First-principles data

AuC2GaSc4 (P-6m2); r2SCAN; Re(ε) at 633 nm: 9.2; Im(ε) at 633 nm: 20
AsK2Pd3 (R-3m); r2SCAN; Re(ε) at 633 nm: -0.72; Im(ε) at 633 nm: 11
PS3Sc8Se3 (R-3m); r2SCAN; Re(ε) at 633 nm: -4.5; Im(ε) at 633 nm: 8.6
Ta4WRh (P4/mmm); r2SCAN; Re(ε) at 633 nm: -7.5; Im(ε) at 633 nm: 28
PtAg2Zn3 (Cmmm); r2SCAN; Re(ε) at 633 nm: -16; Im(ε) at 633 nm: 4.3
CuS5Y6 (C2/m); r2SCAN; Re(ε) at 633 nm: -5.7; Im(ε) at 633 nm: 9.5
Hg4I (C2/m); r2SCAN+rVV10; Re(ε) at 633 nm: 9.9; Im(ε) at 633 nm: 11
Ag6Ca2Pd (C2/m); r2SCAN; Re(ε) at 633 nm: -13; Im(ε) at 633 nm: 7.3
Cd2FSb5Sr5 (Cmcm); r2SCAN+rVV10; Re(ε) at 633 nm: 15; Im(ε) at 633 nm: 3.8
CaGe2Zn6 (P4/mmm); r2SCAN; Re(ε) at 633 nm: -5.3; Im(ε) at 633 nm: 27
Zr2Ni3CuIn2 (P3m1); r2SCAN; Re(ε) at 633 nm: 13; Im(ε) at 633 nm: 16
HfScY (Cmcm); r2SCAN; Re(ε) at 633 nm: 0.92; Im(ε) at 633 nm: 21